r2SCAN+rVV10 gives a gain peak (mostly the Ge-H stretch of GeH bonded to three Si) in the infrared difference spectrum (after less before, reacting groups only, field normal to the surface, 20 cm-1 line width) of the step Cl* + H* → HCl(g) (with one atom from each of two neighbouring top atoms that aren't dimerised (SiH-Cl and GeH-H); each site atom also has an outer H) on otherwise hydrogen-saturated 2×1 silicon (001) surface (2.4 nm² cell) (remark: the product may have lower forms) a wave number (harmonic) of 2070 1/cm.
DFT-PBEsol predicts that the band of the torsion of CH3 bonded to N (3 modes per cell) at the reacting site after the step O-H* + HfCp(NMe2)3 → O-Hf(C5H5)(NMe2)2* + HNMe2 on α-cristobalite SiO2(101) with 4.9 single silanols per nm² (1.6 nm² cell) (remark: such values missed their lab check in r2SCAN+rVV10; the product may have lower forms; less sure, as it couples to atoms that were held) has an intensity-weighted harmonic frequency ΣI_iω_i/ΣI_i of 308 1/cm.